the reaction CH3CH2OH* → CH3CHOH* + H* on Pt(111) by optB88-vdW//rev-vdW-DF2 (remark: the same calculation in rev-vdW-DF2 missed its lab check) => activation energy from the adsorbed reactant 0.67 eV, apparent activation energy relative to the gas-phase reactant -0.06 eV
gaseous AlMe2(vinyl), name: dimethyl(vinyl)aluminium by G0W0@ωB97X-D3(BJ)//ωB97X-D3(BJ) => ionization energy of occupied level 1, counted from the highest, degenerate levels grouped 10.2 eV
gaseous Mo(NH2)2I4 by ωB97X-D3(BJ) => total dipole moment 4.17 D
β-Ga2O3, calcium-chlorine pair (Ca_Ga–Cl_O), charge +2, spin 1, on the Ga site with 4 O at a mean 1.84 Å and the O site with 3 Ga at a mean 1.91 Å, about C1 symmetry, nucleus: Ga with 6 O at 1.88 to 2.07 Å, 3.89 Å from the atom with the most spin by PBEsol on HSE06 geometries => ⁶⁹Ga nuclear quadrupole coupling eQV_zz/h -26.5 MHz, Voronoi spin population of the atom -0.007 electrons
the reaction Si2Cl6* → SiCl2SiCl3* + Cl* on Si-terminated TaSi2(10-12) precovered with 5.2 I per nm², 1.53 nm² cell by harmonic transition-state theory on rev-vdW-DF2 (remark: this method missed its lab check on clean surfaces' barriers; the saddle has no imaginary mode on a rigid slab; may be too fast, as any rise to the separated fragments isn't counted) => log10 k_fwd (s⁻¹) at 200 °C -3.1, log10 k_fwd (s⁻¹) at 300 °C -0.6, log10 k_fwd (s⁻¹) at 400 °C 1.2, log10 γ (reaction probability per gas-phase collision with the surface, no blocking by the layer, 300 °C) -12.9
C (Fd-3m), Mo on C's site, charge +1, spin 1/2, about C2v symmetry, nucleus: C with 4 C at 1.50 to 1.56 Å, 2.57 Å from the atom with the most spin, mean of 4 alike by HSE06 => isotropic HFCC for ¹³C 28.4 MHz, dipolar ¹³C hyperfine coupling constant T (A∥ = a_iso + 2T) 2.47 MHz, Voronoi spin population of the atom 0.018 electrons, site-projected net spin of s character (PAW sphere) 0.004 electrons, p-orbital spin population in the atom's PAW sphere 0.010 electrons
Pbcn-phase HfO2 with Al and Mo substituting 6.25% and 3.12% of the cations, respectively, zero stress, one Hf29Al2MoO64 special quasirandom structure (SQS) by r2SCAN+rVV10 => average effective coordination number of Al 5.9, mean bond length of aluminum atoms 1.955 Å, average effective coordination number of Hf 5.8, mean bond length of hafnium atoms 2.077 Å, average effective coordination number of Mo 5.5, mean bond length of molybdenum atoms 1.899 Å
4H-SiC (P63mc), N on C's site next to P on C's site, in its lowest form at each charge by r²SCAN (remark: not checked against measurements) => lowest principal value of the force dipole tensor at defect charge q = 0 (positive when it dilates the crystal) 12.0 eV, middle principal value of the elastic dipole tensor Pij at q = 0 (positive = expands the crystal) 13.7 eV, maximum eigenvalue of the elastic dipole tensor Pij for q = 0 (positive = expansive) 19.7 eV
orthorhombic Ni2Si (Pnma, #62), Co2Si structure with b < a < c, sheared on the (010) plane in the [001] direction, remaining stresses relaxed to zero by r²SCAN => true shear stress at a shear strain of 21% 6.34 GPa, true shear stress at a shear strain of 24.5% 5.97 GPa
V_O in a-In-Ta-O (In:Ta = 5:1) by HSE06 (relaxed in HSE06) (remark: a learned potential made the glass; probably too shallow; leaves out levels buried in the valence band; some of its traps are shallow in r2SCAN, and may ionise in a larger cell) => σ(occupied KS defect level) over sites, q = 0 0.47 eV
a-In-Zn-O (cation ratio In:Zn = 1:2), Zn atom (bonded to 4 O; 3.51 Å from the defect) at an O vacancy holding one H (charge -1; as H on metal; the missing O was bonded to 3 In and 2 Zn; nearest metals In at 1.8 Å, Zn at 2.1 Å, In at 2.3 Å, In at 2.8 Å and Zn at 2.9 Å) by HSE06 on r2SCAN geometries (remark: such values missed their lab check; a learned potential made the glass; it may ionize in a larger cell; metals trap two of the electrons, and in HSE06 such forms are almost never as stable as charge +1) => ⁶⁷Zn quadrupolar coupling constant C_Q -18.1 MHz
a-Ga-Zn-O (cation ratio Ga:Zn = 1:1), O atom (bonded to 3 Ga and 1 Zn; 3.32 Å from the defect) at interstitial H (charge +1; as a hydroxyl; nearest metals Ga at 2.4 Å, Zn at 2.6 Å, Ga at 2.7 Å, Zn at 2.9 Å and Ga at 3.1 Å) by LAK on r2SCAN geometries (remark: such values missed their lab check; a learned potential made the glass) => ¹⁷O quadrupole coupling constant (C_Q) 3.60 MHz